First-principles data

TASK gives As on Ga's site near the interface of Al2O3 on As-terminated In0.5Ga0.5As(001) (5.5 Å into the In0.5Ga0.5As from interface 1, the upper As-terminated (001) face of In0.5Ga0.5As against Al2O3) (remark: one site in one model; shallow levels aren't counted) a stable charge with the Fermi level at the VBM of In0.5Ga0.5As of 1 e and a stable charge with the Fermi level at the CBM of In0.5Ga0.5As of 0.00 e.